Within r2SCAN, Am2MoN4 in No. 70 is found to have a net magnetic moment μ of 1.71 Bohr magnetons per atom. Within r²SCAN+rVV10, Ba3TiBi3 in No. 64 is found to have a net magnetic moment μ of 0.14 Bohr magnetons per atom. Within r2SCAN, Ba3LaIr2O9 in P63/mmc is found to have a net magnetic moment μ of 0.07 Bohr magnetons per atom. TiCo4Au in No. 216 was studied in r2SCAN, where its net magnetic moment μ equals 0.99 Bohr magnetons per atom. Ba4Sr5Ca2 in C2/m was studied in r2SCAN, where its net magnetic moment μ equals 0.00 Bohr magnetons per atom. KSr2PuBr8 in P2/m was studied in r²SCAN+U, where its net magnetic moment μ equals 0.42 Bohr magnetons per atom. RbCrP2Se6S in C2 was studied in r²SCAN+rVV10, where its net magnetic moment μ equals 0.00 Bohr magnetons per atom. Nb3V in No. 225 was studied in r2SCAN, where its net magnetic moment μ equals 0.00 Bohr magnetons per atom. Within r²SCAN+rVV10, LiTl2NpSe4 in No. 10 is found to have a net magnetic moment μ of 0.00 Bohr magnetons per atom. Within r2SCAN, K4MgNp3O12 in No. 229 is found to have a net magnetic moment μ of 0.00 Bohr magnetons per atom. Within r²SCAN+U, MnP4O11 in No. 14 is found to have a net magnetic moment μ of 0.00 Bohr magnetons per atom. Within r2SCAN, ScNi3Si2 in No. 191 is found to have a net magnetic moment μ of 0.12 Bohr magnetons per atom.